Calculated properties

gaseous SeMe(SMe), name: (methanethiolato)(methyl)selenium | G0W0@ωB97X-D3(BJ)//ωB97X-D3(BJ) (remark: not checked against measurements) | binding energy of occupied level 9 (counted from the highest, with levels of like energy grouped): 21.6 eV | binding energy of occupied level 10 (counted from the highest, with levels of like energy grouped): 23.7 eV | binding energy of occupied level 11 (counted from the highest, with levels of like energy grouped): 24.8 eV